Calculations on Fe2Rh8Zn2SnPb3 (I4/mmm) (+0.8% uniaxial strain along [001]) with r²SCAN yield a volume of 15.6 Å³/atom. Calculations on Mg2InBi5 (I4/mmm) with PET-OMat-S (machine-learned potential) (remark: doubtful: it relaxed to a cell whose proportions differ from the given one's by over 8%) yield a volume of 29.4 Å³/atom.